{"formula": "trigonal MgCdZnO3", "sg": "P3m1", "xc": "DFT-PBEsol", "lattice constant a [Å]": 3.099, "lattice constant c [Å]": 7.704}